Q: What does TASK give for an O vacancy with 2 Al in place of 2 Hf beside it near the interface of monoclinic HfO2(001) on amorphous SiO2 (within monoclinic HfO$_2$, 0.7 Å away from interface no. 1) (remark: one site in one model; shallow levels aren't counted)?
A: The lowest-formation-energy charge state at the VBM of monoclinic HfO$_2$ is 2 e and the thermodynamically stable charge q with E$_F$ at E$_C$ of monoclinic HfO$_2$ is -2 e.